ordered Au₂AgZn₀.₅Cd₀.₅ (I4/mmm, #139) (uniaxial strain ε = +1% along [110]) was studied in DFT (PBEsol), where its density of states within about 0.2 eV of the Fermi level equals 0.288 states/eV per atom, its energy relative to the unstrained cell equals 0.130 meV/atom and its uniaxial stress, positive in tension equals 0.376 GPa.
Within r2SCAN meta-GGA, magnesium carbonate (P321, #150) (+2% strain along the [0001] axis, no transverse cell relaxation) is found to have an energy relative to the unstrained cell of 1.654 meV/atom and a uniaxial stress, positive in tension of 3.361 GPa.
Within DFT (PBEsol), ordered In₀.₂Sc₀.₄Al₀.₄N (Imm2, #44) is found to have a mean electronic relative permittivity of 6.175 and a long-wavelength refractive index (mean over directions) of 2.485.
Within PET-OMAD-S (machine-learned potential), TiPdGe (P6₃/mmc, #194) is found to have a lowest optical phonon at the zone centre (negative if imaginary) of 80.99 cm⁻¹.
Within HSE06 hybrid DFT, TiTa₂NbC₂ (Pm, #6) is found to have a calculated band gap of 0.00 eV.
LaGa₂Al₂ (I4/mmm, #139) was studied in PBEsol+SOC, where its density of states within about 0.2 eV of the Fermi level equals 0.434 states/eV per atom.
Li₅CuO₄ (C2/m, #12) (biaxially strained by -1% in the (100) plane) was studied in HSE06 hybrid DFT, where its lattice constant a equals 4.637 Å, its lattice constant b equals 9.054 Å, its lattice constant c equals 4.544 Å, its density equals 2.922 g/cm³, its mean distance to the nearest neighbour equals 1.877 Å and its shortest distance from O to its first shell of neighbours equals 1.836 Å.
Within PBEsol+DMFT, ordered SnW₀.₅Mo₀.₅S₄ (P3m1, #156) is found to have a largest lasting moment of a d shell in the paramagnet of 0.000 μB, a largest instantaneous moment of a d shell of 1.756 μB and a mass enhancement of the quasiparticles of 1.046.
Tl₂SnPbS₃ (Cm, #8) was studied in LC-ωPBE+SOC (remark: doubtful: it relaxed to a cell whose proportions differ from the given one's by over 8%), where its calculated band gap equals 4.39 eV.
Within HSE06 hybrid DFT, ordered In₀.₅Al₀.₅Sb (Cmmm, #65) (remark: doubtful) is found to have a density of states within about 0.2 eV of the Fermi level of 0.426 states/eV per atom and a mean Fermi velocity of 8.272 10⁵ m/s.
Within r2SCAN meta-GGA, ScNbSn (P4/nmm, #129) is found to have a lattice constant a of 4.092 Å, a lattice constant c of 7.746 Å, a density of 6.569 g/cm³, a mean distance to the nearest neighbour of 2.924 Å and a mean distance from Sn to its 9 nearest neighbours of 2.945 Å.
NbCuZn (P6̄m2, #187) was studied in DFT (PBEsol), where its formation energy equals 0.01 eV per atom.
Ca₂As₃PN₈ (P1, #1) was studied in r2SCAN+D4, where its mean electronic relative permittivity equals 4.567 and its long-wavelength refractive index (mean over directions) equals 2.137.
InAl₂P₂Sb (I4̄m2, #119) was studied in DFT (PBEsol), where its volume equals 24.8 Å³ per atom.
Within r2SCAN+D3(BJ), SrLu₂S₂H₄ (I4/mmm, #139) (uniaxial strain ε = -0.5% along [100]) is found to have an energy relative to the unstrained cell of 0.169 meV/atom and a uniaxial stress, positive in tension of -0.762 GPa.
AgPdAu6 (I4/mmm) was studied in DFT (PBEsol), where its volume equals 16.6 Å³ per atom.
MoNi₂Al (P4/mmm, #123) was studied in DFT (PBEsol), where its calculated band gap equals 0.00 eV.
Within r2SCAN0, BiTeF (P3m1, #156) (+1.6% strain along the [112̄0] axis, no transverse cell relaxation) (remark: doubtful: a control may not isolate what it is meant to, or may not be quite as described) is found to have a calculated band gap of 2.36 eV.
Within DFT (PBEsol), CsAgF₆ (R3̄m, #166) (at 1.5 GPa) (remark: without LO-TO splitting) is found to have a highest zone-center phonon frequency of 625 cm⁻¹.
Within SevenNet-l3i5 (machine-learned potential), Pt₃Cd (P4/mmm, #123) is found to have a formation energy of -0.14 eV per atom.
Hf₂N₂Se (C2/m, #12) was studied in SOGGA11, where its volume equals 14.9 Å³ per atom.
LiLuPdSn (F4̄3m, #216) was studied in MACE-MPA-0 (machine-learned potential) (remark: without LO-TO splitting), where its highest zone-center phonon frequency equals 381 cm⁻¹.
Within r2SCAN meta-GGA, ordered Rb₁.₅K₁.₅TeF (Fmmm, #69) is found to have a static dielectric constant of 9.0.
ordered Hg₀.₅Zn₀.₅Te (P4̄m2, #115) (biaxially strained by -1.5% in the (001) plane) was studied in r2SCAN meta-GGA, where its mean lattice thermal conductivity at 300 K equals 1.819 W/(m K), its lattice thermal conductivity across the c axis at 300 K equals 2.030 W/(m K), its lattice thermal conductivity along the c axis at 300 K equals 1.397 W/(m K) and its mean lattice thermal conductivity at 300 K with a single isotope of each element equals 1.835 W/(m K).